Crystal & Symmetry & Theory & Remark & Mixing enthalpy with respect to Fm$\bar{3}$m Zn$_2$Si and Fm$\bar{3}$m Pb$_2$Si [meV/atom] \\
\hline
Zn5Pb3Si4 & P-43m & TM & doubtful: the cell and its end members may not have kept one structure & 165.5 \\